First-principles data

B2GP-PLYP-D3(BJ)//ωB97X-D3(BJ) predicts that gaseous Co(iPr-amd) (name: (N,N'-diisopropylacetamidinato)cobalt) (remark: not checked against measurements; a ground state's spin is unsure; spin-contaminated; an electronic state is unsure) has an anion vertical detachment energy of 0.73 eV.